Calculated properties

PBE+D3(BJ) predicts that trigonal Se (P3121, #152) has a total energy with respect to the C2/m structure of -98.41 meV/atom.
WC predicts that MgZnO2 (P3m1) (remark: doubtful: it includes the strain energy of another functional's geometry) has a total energy with respect to the C2/m structure of 4.31 meV/atom.
GGA-PBE gives cubic Te (Pm-3m, #221) (remark: doubtful) a total energy with respect to the C2/m structure of -0.52 meV/atom.
LDA+U gives TiO2 (anatase) a total energy with respect to the C2/m structure of -23.87 meV/atom.
GGA-PBEsol gives monoclinic ZrHfO4 (P21/c, #14) (remark: doubtful: it includes the strain energy of another functional's geometry) a total energy with respect to the C2/m structure of 5.85 meV/atom.